Relaxed structures from a DFT study of the reaction Cl* → Cl(g) (desorption of a radical) at a surface In atom on otherwise clean InSb(110)

They can include metastable forms and reference structures, such as a clean host or a free molecule. Learned potentials proposed many of the starting structures, and made any amorphous part.

A slab (ClH12In30Sb30, net moment 0.9 μB), relaxed in r2SCAN+rVV10 with the first 24 atoms held:
73
Lattice="13.8336 0 0 0 13.0424 0 0 0 25" pbc="T T F"
H 0 1.01 6
H 4.611 1.01 6
H 9.222 1.01 6
H 2.306 3.898 6.024
H 6.917 3.898 6.024
H 11.528 3.898 6.024
H 0 7.532 6
H 4.611 7.532 6
H 9.222 7.532 6
H 2.306 10.419 6.024
H 6.917 10.419 6.024
H 11.528 10.419 6.024
In 0 0 7.429
In 4.611 0 7.429
In 9.222 0 7.429
Sb 2.306 4.891 7.429
Sb 6.917 4.891 7.429
Sb 11.528 4.891 7.429
In 0 6.521 7.429
In 4.611 6.521 7.429
In 9.222 6.521 7.429
Sb 2.306 11.412 7.429
Sb 6.917 11.412 7.429
Sb 11.528 11.412 7.429
In 2.303 3.17 9.691
In 6.92 3.17 9.691
In 11.528 3.176 9.696
Sb 4.611 8.06 9.745
In 2.307 9.697 9.696
In 6.916 9.697 9.696
In 11.529 9.695 9.693
Sb 4.611 1.534 9.758
Sb 9.225 1.533 9.756
Sb 13.831 1.533 9.755
Sb 0.001 8.058 9.758
Sb 9.222 8.058 9.758
Sb 2.307 4.766 12.028
Sb 6.915 4.766 12.028
Sb 11.528 4.777 12.034
In 0.007 6.42 12.043
In 4.611 6.409 12.013
In 9.216 6.42 12.042
Sb 2.307 11.29 12.041
Sb 6.916 11.289 12.042
Sb 11.528 11.295 12.034
In 0.003 12.943 12.043
In 4.612 12.944 12.048
In 9.22 12.943 12.042
Sb 0.024 1.596 14.299
Sb 4.612 1.573 14.325
Sb 9.199 1.595 14.299
Sb 4.611 8.028 14.279
Sb 0.011 8.093 14.318
Sb 9.211 8.092 14.318
In 11.528 3.213 14.431
In 2.349 9.713 14.439
In 6.873 9.713 14.439
In 11.527 9.73 14.43
In 2.33 3.269 14.471
In 6.893 3.269 14.47
In 0.026 5.946 16.127
In 9.202 5.945 16.127
In 0.021 12.473 16.072
In 4.612 12.45 16.112
In 9.203 12.473 16.072
In 4.612 6.303 16.526
Sb 2.342 4.624 16.931
Sb 6.883 4.626 16.929
Sb 11.53 4.587 16.91
Sb 2.303 11.075 16.928
Sb 6.92 11.075 16.929
Sb 11.528 11.128 16.897
Cl 4.612 8.02 18.231

A slab (ClH12In30Sb30, net moment 1 μB), relaxed in r2SCAN+rVV10 with the first 24 atoms held:
73
Lattice="13.8336 0 0 0 13.0424 0 0 0 25" pbc="T T F"
H 0 1.01 6
H 4.611 1.01 6
H 9.222 1.01 6
H 2.306 3.898 6.024
H 6.917 3.898 6.024
H 11.528 3.898 6.024
H 0 7.532 6
H 4.611 7.532 6
H 9.222 7.532 6
H 2.306 10.419 6.024
H 6.917 10.419 6.024
H 11.528 10.419 6.024
In 0 0 7.429
In 4.611 0 7.429
In 9.222 0 7.429
Sb 2.306 4.891 7.429
Sb 6.917 4.891 7.429
Sb 11.528 4.891 7.429
In 0 6.521 7.429
In 4.611 6.521 7.429
In 9.222 6.521 7.429
Sb 2.306 11.412 7.429
Sb 6.917 11.412 7.429
Sb 11.528 11.412 7.429
In 2.304 3.171 9.691
In 6.92 3.17 9.689
In 11.528 3.176 9.695
Sb 4.611 8.062 9.745
In 2.306 9.698 9.696
In 6.916 9.699 9.697
In 11.529 9.696 9.693
Sb 4.612 1.534 9.759
Sb 9.224 1.533 9.756
Sb 13.832 1.534 9.756
Sb 0.001 8.06 9.758
Sb 9.222 8.06 9.758
Sb 2.306 4.766 12.028
Sb 6.917 4.769 12.022
Sb 11.529 4.779 12.033
In 0.007 6.421 12.042
In 4.61 6.405 12.008
In 9.218 6.42 12.041
Sb 2.307 11.292 12.043
Sb 6.916 11.291 12.044
Sb 11.529 11.301 12.031
In 0.004 12.948 12.044
In 9.219 12.947 12.045
In 4.612 12.946 12.05
Sb 0.023 1.593 14.305
Sb 4.61 1.573 14.33
Sb 9.201 1.594 14.305
Sb 4.612 8.035 14.267
Sb 0.01 8.096 14.316
Sb 9.216 8.098 14.312
In 11.529 3.214 14.428
In 2.346 9.715 14.441
In 6.877 9.713 14.443
In 11.531 9.737 14.426
In 2.328 3.268 14.47
In 6.894 3.266 14.463
In 0.012 5.952 16.126
In 9.221 5.953 16.123
In 4.61 12.447 16.116
In 0.019 12.47 16.076
In 9.2 12.47 16.077
In 4.583 6.323 16.522
Sb 2.332 4.634 16.926
Sb 11.53 4.579 16.916
Sb 6.876 4.667 16.896
Sb 2.301 11.072 16.933
Sb 6.918 11.071 16.934
Sb 11.526 11.121 16.899
Cl 4.595 8.035 18.231
